Computed values

Calculations on rhombohedral Ag2Mn(BO3)2 (R-3) with HSE06 yield a calculated bandgap of 2.7 eV.
Calculations on triclinic Co2GeF8 (P-1) with HSE06 yield a calculated bandgap of 5.0 eV.
With HSE06, we obtain for trigonal Rb3HgNi2F9 (P-3m1) a calculated bandgap of 4.5 eV.
Calculations on tetragonal RbK2ZnCl5 (I4/mcm) with HSE06 yield a calculated bandgap of 5.7 eV.
With HSE06, we obtain for triclinic C6H18N4O7S2 (P-1) a calculated bandgap of 5.4 eV.
Calculations on tetragonal Pt4CuAu (P4/mmm) with HSE06 yield a calculated bandgap of 0.0 eV.
Calculations on Cs4U3NpS12 (Im-3m) with HSE06 yield a calculated bandgap of 1.3 eV.
With HSE06, we obtain for rhombohedral NaTlCl3 (R3) a calculated bandgap of 2.8 eV.
With HSE06, we obtain for monoclinic V2FeSi2 (C2/m) a calculated bandgap of 0.0 eV.
With HSE06, we obtain for triclinic C24H30N4O6P2 (P-1) a calculated bandgap of 4.0 eV.
Calculations on rhombohedral SrRhF6 (R-3) with HSE06 yield a calculated bandgap of 2.2 eV.
With HSE06, we obtain for Ag2MnCr2Se6 (C2/m) a calculated bandgap of 0.3 eV.
With HSE06, we obtain for orthorhombic CeEuF6 (Amm2) a calculated bandgap of 0.2 eV.
With r2SCAN, we obtain for tetragonal Pd6GaSb (P4/mmm) a calculated bandgap of 0.0 eV.
With r2SCAN, we obtain for KSbBrF3 (P-1) a calculated bandgap of 4.1 eV.
With HSE06, we obtain for trigonal SrUTaO6 (P-31c) a calculated bandgap of 3.6 eV.
Calculations on monoclinic Tl2Cu2SeS3 (C2) with HSE06 yield a calculated bandgap of 0.0 eV.
Calculations on rhombohedral Gd2MgGeO6 (R-3) with r2SCAN yield a calculated bandgap of 4.6 eV.
Calculations on triclinic C32H26N2O4 (P-1) with HSE06 yield a calculated bandgap of 1.4 eV.
Calculations on orthorhombic RbNa2TiF6 (Pnnm) with HSE06 yield a calculated bandgap of 3.2 eV.
With r2SCAN, we obtain for cubic Dy3Ir4Ge13 (Pm-3n) (remark: 4f levels left out) a calculated bandgap of 0.0 eV.
With r2SCAN+rVV10, we obtain for rhombohedral Mn3CrTe8 (R-3m) a calculated bandgap of 0.0 eV.
With r2SCAN+rVV10, we obtain for trigonal WMo2Te4S2 (P3m1) a calculated bandgap of 0.0 eV.
With HSE06, we obtain for orthorhombic SrLaCuSe2S (Cmcm) a calculated bandgap of 2.0 eV.